DFT results

NaCdP [Pnma]
functional: r2SCAN
shear modulus: 27 GPa
Young's modulus: 68 GPa